Formula, Case, Theory, Remark, Result
(101) face of alpha-cristobalite SiO2 carrying 4.9 hydroxyls per square nanometre as single silanols, "C atom (in CF2O; bonded to 2 F and O, and to O of the surface) of reacted COF2 (turned into CHF2O2 (with OH from the slab, on Si)), coverage = 0.61/nm2", HSE06 ΔSCF on r²SCAN+rVV10 geometries, "its lab check passed, but had no case like this; other products may be lower", "C 1s core-level binding energy (CLBE, from the surface's pre-adsorption vacuum level, aligned to one measured peak) 298.82 eV"
clean Ru(0001) surface, "C atom (in C3H9Si; bonded to 3 H and Si; one of 3 alike) of the adsorbed product of the step SiMe3(NMe2) → SiMe3* + NMe2*, coverage = 0.99/nm2", r²SCAN ΔSCF on r²SCAN+rVV10 geometries, "its lab check passed, but had no case like this; the product may have lower forms", "binding energy of the C 1s photoemission line (zero at the Fermi level, calibrated using one measured line) 283.37 eV"
amorphous HfO2 with 6.7 OH per nm², "C atom (in C8H25HfN4; bonded to 3 H and N; one of 8 alike) of reacted Hf(NMe2)4 (turned into C8H25HfN4 (with H from the slab, on Hf and O)), coverage 0.84 per nm²", PBEsol ΔSCF on r²SCAN+rVV10 geometries, "its lab check passed, but had no case like this; one small patch, and a learned potential made the glass; other products may be lower", "C 1s core-level binding energy (CLBE, from the surface's pre-adsorption vacuum level, aligned to one measured peak) 290.25 eV"